Simulation summary

When AlBPSb (P3m1, trigonal) is calculated with PET-MAD-S 1.6 (machine-learned potential), the C44 is 40.30 GPa, the Hill-averaged Poisson ratio is 0.234, the empirically predicted hardness HV is 8.414 GPa, the isotropic aggregate VP is 6.297 km/s, the transverse acoustic velocity vT in polycrystalline form is 3.708 km/s and the Debye temperature from elastic wave velocities is 454.4 K.

When ordered Ta1.5Nb0.5C (P3m1, trigonal) is calculated with PET-OMat-S (machine-learned potential), the C44 is 84.00 GPa, the Hill-averaged Poisson ratio is 0.296, the isotropic aggregate VP is 5.329 km/s, the transverse acoustic velocity vT in polycrystalline form is 2.871 km/s and the Debye temperature from elastic wave velocities is 395.5 K.

When Ag3Ti (P4/mmm, tetragonal) is calculated with EAM (force field), the C44 is 45.48 GPa, the Hill-averaged Poisson ratio is 0.368, the isotropic aggregate VP is 4.013 km/s, the transverse acoustic velocity vT in polycrystalline form is 1.836 km/s and the Debye temperature from elastic wave velocities is 237.8 K.

We ran MACE-MPA-0 (machine-learned potential) on VNbCP (R3m) and found that its C44 is 61.81 GPa, its Hill-averaged Poisson ratio is 0.319, its isotropic aggregate VP is 6.807 km/s, its transverse acoustic velocity vT in polycrystalline form is 3.511 km/s and its Debye temperature from elastic wave velocities is 502.8 K.